We ran DFT (LDA) on Te-site Sb (Sb_Te) (site 2 of 2) in BiTe2Br4 (P-1) (1-in-8 replacement) and found that its total spin magnetic moment of the cell is 1 μB and its largest atomic spin magnetic moment is 0.224 μB.

When AlNb4B (P4/mcc) is calculated with WC (remark: doubtful: it includes the strain energy of another functional's geometry), the formation energy per atom is -0.37 eV atom⁻¹.

When Cu3SrGe2(1 1 0) (C2/m) (d_slab = 3.9 Å) is calculated with WC (remark: doubtful: it includes the strain energy of another functional's geometry), the γ_surf is 1.34 J/m².

We ran DFT-PBEsol on a neutral H interstitial in AgCuSnTe3 (P21/m) (24-atom cell) and found that its mean density of states in a window of roughly ±0.4 eV centred on EF is 0.413 states/eV per atom.

When Pb substituting for As in CsKAs2P (Fmmm) (1 in 12) is calculated with r2SCAN0, the calculated largest eigenvalue gap in the neighborhood of the Fermi level is 1.069 eV, the calculated energy gap between occupied and unoccupied states is 1.069 eV, the total spin magnetic moment of the cell is 1 μB and the largest atomic spin magnetic moment is 0.145 μB.

We ran DFT-r2SCAN on VTlAgF6 (F-43m) and found that its mean density of states in a window of roughly ±0.4 eV centred on EF is 0.467 states/eV per atom, its spin polarization P close to the Fermi level is 100 % and its largest atomic spin magnetic moment is 1.021 μB.

We ran HISS on Ba-site Cs (Cs_Ba) (12-fold site) in InSrBa2 (P4mm) (1-in-16 replacement) and found that its mean density of states in a window of roughly ±0.4 eV centred on EF is 0.973 states/eV per atom.

When Al-site Si (Si_Al) (site 4 of 5) in Al5GaP5As (P3m1) (1-in-20 replacement) is calculated with DFT-r2SCAN, the calculated largest eigenvalue gap in the neighborhood of the Fermi level is 1.222 eV and the calculated energy gap between occupied and unoccupied states is 0.000 eV.

We ran DFT-PBEsol on a neutral vanadium antisite on the Ta site in V4TaZr (F-43m) (vs. pure elements, 24 atoms/cell) and found that its defect formation enthalpy ΔHf is 0.78 eV.

We ran DFT-HSE06 on HgCs2ClBr3(1 0 0) (Immm) (d_slab = 13.6 Å) and found that its calculated Eg (direct) is 2.726 eV.

We ran HSE12 on Cu10RuCo (Cm) (remark: doubtful: the reference from which the result counts may be unsound) and found that its E_mix (ref. CoCu5 and RuCu5, both Amm2) is 15.39 meV/atom.

We ran DFT-r2SCAN on CuPtLa2Ge4 (C2) and found that its lattice parameter a is 4.412 Å, its b-axis length is 17.23 Å and its c lattice constant is 4.354 Å.